Calculated properties

amorphous phase of InGaZnO4 (3 K/ps quench), Ga atom (bonded to 4 O; 3.47 Å from the defect) at an O vacancy holding one H (charge -1; as H on metal; the missing O was bonded to 2 In and 1 Ga; nearest metals Ga at 1.5 Å, In at 1.8 Å, In at 2.3 Å, Zn at 3.1 Å and Zn at 3.2 Å) by LAK on r2SCAN geometries (remark: such values missed their lab check; a learned potential made the glass; it may ionize in a larger cell; metals trap two of the electrons, and in HSE06 such forms are almost never as stable as charge +1) → quadrupole coupling C_Q of ⁷¹Ga 3.7 MHz